DFT results

Formula & Space group & System & Theory & Result \\
\hline
N5Zr4 & #12 & (001) facet & the study of adsorption in the RPA (on RPBE's orbitals and structures) & RPA site-preference energy of CO (top minus best other site) 0.04 eV \\
Hf5Ga3 & P63/mcm & - & DFT-r2SCAN & D_calc 11.74 g/cm3; ΔE vs. competing phases -13 meV per atom; cohesive energy per atom 5.55 eV per atom; DOS at E_F 0.66 per eV per atom \\